{"compound": "NiPd(NH₃)₄(C₂O₄)₂·4H₂O", "space_group": "I222, #23", "method": "r2SCAN+U+rVV10", "B [GPa]": 33.2}
{"compound": "Cs2SrCdSb2", "space_group": "Pmc21", "method": "r2SCAN+rVV10", "B [GPa]": 22.9}
{"compound": "C₁₀H₈AgN₃O₂", "space_group": "P2/c, #13", "method": "r2SCAN+rVV10", "B [GPa]": 14.0}
{"compound": "Al₂CaLa₃", "space_group": "Pmc2₁, #26", "method": "r2SCAN", "B [GPa]": 37.6}
{"compound": "alpha-Ge₄O₉Pb", "method": "r2SCAN", "B [GPa]": 102}
{"compound": "Cr₄RhRu", "space_group": "F-43m, #216", "method": "r2SCAN", "B [GPa]": 253}
{"compound": "Ba8SrB6N12", "space_group": "Pm-3m", "method": "r2SCAN", "B [GPa]": 67.8}
{"compound": "CaZr4O9", "space_group": "C2/m", "method": "r2SCAN", "B [GPa]": 151}
{"compound": "BBaGaO₄", "space_group": "Pccn, #56", "method": "r2SCAN", "B [GPa]": 61.8}
{"compound": "Cd₂GeP₄Si", "space_group": "I-4, #82", "method": "r2SCAN", "B [GPa]": 78.3}
{"compound": "BaO₈SiV₂", "space_group": "P-3, #147", "method": "r2SCAN", "B [GPa]": 40.4}
{"compound": "Co₃CuS₈Sn₂", "space_group": "Imm2, #44", "method": "r2SCAN", "B [GPa]": 89.9}
{"compound": "TiNb4C4", "space_group": "I4/m", "method": "r2SCAN", "B [GPa]": 230}
{"compound": "CuLa₃O", "space_group": "Cmcm, #63", "method": "r2SCAN", "B [GPa]": 57.0}
{"compound": "Mo₂S₃", "space_group": "P2₁/m, #11", "method": "r2SCAN", "B [GPa]": 105}
{"compound": "HfNi₂Si", "space_group": "P6₃/mmc, #194", "method": "r2SCAN", "B [GPa]": 195}
{"compound": "vaterite CCaO₃", "space_group": "C2/c, #15", "method": "r2SCAN", "B [GPa]": 66.9, "measured": "CCaO3 (calcite, R-3c): bulk modulus = 70.2 GPa (isotropic average, wave velocity)"}
{"compound": "Bi2MgO6", "space_group": "P42/mnm", "method": "r2SCAN", "B [GPa]": 139}
{"compound": "PtSnS4", "space_group": "C2/m", "method": "r2SCAN+rVV10", "B [GPa]": 33.3}
{"compound": "AuBa₂In₃", "space_group": "Cm, #8", "method": "r2SCAN", "B [GPa]": 36.0}
{"compound": "OSc₆Y₂", "space_group": "I4/mmm, #139", "method": "r2SCAN", "B [GPa]": 53.4}
{"compound": "Ag₂Ba₃InSr₃", "space_group": "P-62m, #189", "method": "r2SCAN", "B [GPa]": 18.7}
{"compound": "O₉ScSr₃V₂", "space_group": "P-3m1, #164", "method": "r2SCAN+U", "B [GPa]": 174}
{"compound": "Ba4Zn2Al3", "space_group": "C2/m", "method": "r2SCAN", "B [GPa]": 23.5}